Calculated properties

DFT-r2SCAN run on Ti8C2N3 (space group R-3m) finished: net magnetization = 0.00 μ_B/atom
DFT-r2SCAN run on IrHo3B7 (space group No. 63) (remark: 4f moments left out) finished: net magnetization = 0.00 μ_B/atom
DFT-PBEsol run on W2AlSi3 (space group P4mm) finished: net magnetization = 0.00 μ_B/atom
DFT-r2SCAN run on Sc6Sb5Te (space group C2/m) finished: net magnetization = 0.00 μ_B/atom